Computed values

According to r2SCAN, a Ga atom (with a share of the trapped electrons; neighbours O at 1.83, 1.83 and 1.96 Å; nearest metal In at 2.63 Å; 1.67 Å from the defect) at an O vacancy with one H 3.9 Å away (charge -1; as H on metal; the missing O was bonded to 1 In and 2 Ga; the metals nearest to the vacant site are In at 1.4 Å, Ga at 1.7 Å, Zn at 2.2 Å, Ga at 2.8 Å and Zn at 3.6 Å) in amorphous oxide with a metal composition of In:Ga:Zn = 1:2:1 (remark: not checked against measurements; a learned potential made the glass; metals trap two of the electrons, and in HSE06 such forms are almost never as stable as charge +1; without the cell's charged background, about 0.2 eV higher per unit of positive charge; with the core hole its sign may differ) has an initial-state ΔBE(Ga 1s) vs. the Ga mean in the defect-free film of -0.08 eV and an initial-state gallium 1s core-electron binding energy minus that of the same atom without the defect of -0.01 eV.

At the r2SCAN level, a Ga atom (bonded to 4 O; 3.84 Å from the defect) at an O vacancy with one H 2.9 Å away (charge -1; as H on metal; the missing O was bonded to 1 In, 1 Ga and 2 Zn; the metals nearest to the vacant site are Ga at 1.7 Å, In at 1.9 Å, Zn at 2.2 Å, Zn at 2.3 Å and In at 3.6 Å) in amorphous oxide with a metal composition of In:Ga:Zn = 3:2:1 (remark: not checked against measurements; a learned potential made the glass; it may ionize in a larger cell; metals trap two of the electrons, and in HSE06 such forms are almost never as stable as charge +1; without the cell's charged background, about 0.2 eV higher per unit of positive charge; with the core hole its sign may differ) shows an initial-state ΔBE(Ga 1s) vs. the Ga mean in the defect-free film of -0.17 eV and an initial-state gallium 1s core-electron binding energy minus that of the same atom without the defect of 0.03 eV.